DFT results

Formula & Symmetry & Case & Theory & Remark & Result \\
\hline
SrAg2 & #74 & r2SCAN structure, axes a < b < c & LAK & - & ballistic-limit conductance per cross-sectional area, current crossing the (111) plane 0.421 ×10¹⁵ S/m² \\
YAgSb2 & #129 & r2SCAN structure & r2SCAN+SOC & - & ballistic-limit conductance per cross-sectional area, current crossing the (001) plane 0.104 ×10¹⁵ S/m²; ballistic-limit conductance per cross-sectional area, current crossing the (100) plane 0.340 ×10¹⁵ S/m²; ballistic-limit conductance per cross-sectional area, current crossing the (110) plane 0.300 ×10¹⁵ S/m²; ballistic-limit conductance per cross-sectional area, current crossing the (101) plane 0.320 ×10¹⁵ S/m²; ballistic-limit conductance per cross-sectional area, current crossing the (111) plane 0.290 ×10¹⁵ S/m² \\
Rb2SbBr6 & Fm-3m & r2SCAN structure & HSE & without dispersion, so weakly bound layers or chains may lie too far apart & ballistic-limit conductance per cross-sectional area, current crossing the (001) plane 0.102 ×10¹⁵ S/m²; ballistic-limit conductance per cross-sectional area, current crossing the (110) plane 0.117 ×10¹⁵ S/m²; ballistic-limit conductance per cross-sectional area, current crossing the (111) plane 0.123 ×10¹⁵ S/m² \\
Hf5NiSb3 & #193 & r2SCAN structure & HSE & - & ballistic-limit conductance per cross-sectional area, current crossing the (0001) plane 0.572 ×10¹⁵ S/m²; ballistic-limit conductance per cross-sectional area, current crossing the (10-10) plane 0.262 ×10¹⁵ S/m²; ballistic-limit conductance per cross-sectional area, current crossing the (11-20) plane 0.263 ×10¹⁵ S/m²; ballistic-limit conductance per cross-sectional area, current crossing the (10-11) plane 0.482 ×10¹⁵ S/m² \\
Ni2CuSn & Fm-3m & r2SCAN structure & HSE & the lattice has imaginary phonons at 295 K in one or more functionals & ballistic-limit conductance per cross-sectional area, current crossing the (001) plane 1.06 ×10¹⁵ S/m²; ballistic-limit conductance per cross-sectional area, current crossing the (110) plane 1.04 ×10¹⁵ S/m²; ballistic-limit conductance per cross-sectional area, current crossing the (111) plane 1.08 ×10¹⁵ S/m² \\
SrCdGe & Pnma & r2SCAN structure, axes b < a < c & LAK & its Fermi surface is small, so slight doping could change this greatly & ballistic-limit conductance per cross-sectional area, current crossing the (001) plane 0.0341 ×10¹⁵ S/m²; ballistic-limit conductance per cross-sectional area, current crossing the (100) plane 0.0234 ×10¹⁵ S/m²; ballistic-limit conductance per cross-sectional area, current crossing the (010) plane 0.0308 ×10¹⁵ S/m²; ballistic-limit conductance per cross-sectional area, current crossing the (110) plane 0.0291 ×10¹⁵ S/m²; ballistic-limit conductance per cross-sectional area, current crossing the (101) plane 0.0301 ×10¹⁵ S/m²; ballistic-limit conductance per cross-sectional area, current crossing the (011) plane 0.0318 ×10¹⁵ S/m² \\
ScRhSi & #62 & r2SCAN structure, axes b < a < c & HSE & - & ballistic-limit conductance per cross-sectional area, current crossing the (111) plane 0.249 ×10¹⁵ S/m² \\
VIr3 & Pm-3m & - & r2SCAN+SOC & not checked against measurements & ballistic-limit conductance per cross-sectional area, current crossing the (001) plane 0.690 ×10¹⁵ S/m²; ballistic-limit conductance per cross-sectional area, current crossing the (110) plane 0.665 ×10¹⁵ S/m²; ballistic-limit conductance per cross-sectional area, current crossing the (111) plane 0.680 ×10¹⁵ S/m²; average Sharvin conductance per unit area over all plane orientations 0.675 ×10¹⁵ S/m² \\
rocksalt tin antimonide & #225 & r2SCAN structure & GGA-PBEsol & without dispersion, so weakly bound layers or chains may lie too far apart & ballistic-limit conductance per cross-sectional area, current crossing the (001) plane 0.746 ×10¹⁵ S/m²; ballistic-limit conductance per cross-sectional area, current crossing the (110) plane 0.854 ×10¹⁵ S/m²; ballistic-limit conductance per cross-sectional area, current crossing the (111) plane 0.907 ×10¹⁵ S/m² \\
Ru2P & Pnma & r2SCAN structure, axes b < a < c & r²SCAN & - & ballistic-limit conductance per cross-sectional area, current crossing the (001) plane 0.348 ×10¹⁵ S/m²; ballistic-limit conductance per cross-sectional area, current crossing the (100) plane 0.394 ×10¹⁵ S/m²; ballistic-limit conductance per cross-sectional area, current crossing the (010) plane 0.348 ×10¹⁵ S/m²; ballistic-limit conductance per cross-sectional area, current crossing the (110) plane 0.359 ×10¹⁵ S/m²; ballistic-limit conductance per cross-sectional area, current crossing the (101) plane 0.369 ×10¹⁵ S/m²; ballistic-limit conductance per cross-sectional area, current crossing the (011) plane 0.337 ×10¹⁵ S/m² \\
Ba3Pt4Al4 & #63 & r2SCAN structure, axes b < a < c & r²SCAN & - & ballistic-limit conductance per cross-sectional area, current crossing the (001) plane 0.286 ×10¹⁵ S/m²; ballistic-limit conductance per cross-sectional area, current crossing the (100) plane 0.271 ×10¹⁵ S/m²; ballistic-limit conductance per cross-sectional area, current crossing the (010) plane 0.217 ×10¹⁵ S/m²; ballistic-limit conductance per cross-sectional area, current crossing the (110) plane 0.247 ×10¹⁵ S/m²; ballistic-limit conductance per cross-sectional area, current crossing the (101) plane 0.285 ×10¹⁵ S/m²; ballistic-limit conductance per cross-sectional area, current crossing the (011) plane 0.254 ×10¹⁵ S/m² \\
SrRu2Ge2 & #139 & r2SCAN structure & r²SCAN & - & ballistic-limit conductance per cross-sectional area, current crossing the (001) plane 0.237 ×10¹⁵ S/m²; ballistic-limit conductance per cross-sectional area, current crossing the (100) plane 0.283 ×10¹⁵ S/m²; ballistic-limit conductance per cross-sectional area, current crossing the (110) plane 0.289 ×10¹⁵ S/m²; ballistic-limit conductance per cross-sectional area, current crossing the (101) plane 0.293 ×10¹⁵ S/m²; ballistic-limit conductance per cross-sectional area, current crossing the (111) plane 0.293 ×10¹⁵ S/m² \\